DFT results

Compound  Symmetry  Functional  Remark  Electron effective mass [electron masses]
monoclinic Cs3Rb3Cl2Br4  C2, No. 5  r2SCAN+D3(BJ)  -  0.40
triclinic Sc2AsPS8  P1, No. 1  r2SCAN+D3(BJ)-ATM  -  0.91
Li2ZnSiTe4  I-42m  optB88-vdW  doubtful  0.22
orthorhombic Zn2SiO4  Cmmm, No. 65  WC  -  0.25
trigonal Na2RhO2F  P-3m1, No. 164  DFT (r2SCAN)  -  1.41
Li3H3ICl2Br3  Cm  DFT (r2SCAN)  -  0.48
monoclinic CdHgZn2Te3Se  Cm, No. 8  TASK  -  0.11
tetragonal sodium indium sulfide (NaInS2)  I-42d, No. 122  HSEsol+SOC  -  0.28
ZnHfO3  R3c  DFT-LDA  -  0.40
tetragonal SnBiO2Cl  I4mm, No. 107  rev-vdW-DF2  -  0.29
trigonal Hf2PtS4Se2  P3m1, No. 156  TASK  -  0.58
monoclinic potassium palladium oxide (K2PdO3)  C2/m, No. 12  DFT (PBEsol)  -  2.22
hexagonal thorium thallium indium fluoride (ThTlInF6)  P-6, No. 174  DFT (PBEsol)  -  0.56
cubic sodium lutetium ruthenium hydride (NaLuRuH6)  F-43m, No. 216  DFT (PBEsol)  -  0.62
monoclinic Hf2SnSSe5  Cm, No. 8  HSE06+D3(BJ)  -  0.35
tetragonal Ba2SeH2  I4/mmm, No. 139  DFT (r2SCAN)  -  0.50
monoclinic Sr-Zn-Cd-Bi compound Sr4ZnCdBi4  Cm, No. 8  DFT (r2SCAN)  -  0.05
CaZrO3  R-3  DFT-LDA  -  1.79
tetragonal LuBiO2I2  P4mm, No. 99  HSE06+D3(BJ)  -  0.25
monoclinic Li2SiSeS2  Cc, No. 9  DFT-LDA  doubtful  0.47
monoclinic CdZnAl3InO8  Cm, No. 8  DFT (PBEsol)  -  0.27
tetragonal AgAlSiS4  I-4, No. 82  DFT (PBEsol)  -  0.41
tetragonal cadmium mercury zinc telluride (CdHg2Zn2Te5)  I-4m2, No. 119  DFT (PBEsol)  doubtful: the gap is so narrow that the bands may be inverted  0.02
CdScAsS  R3m  DFT (r2SCAN)  -  0.26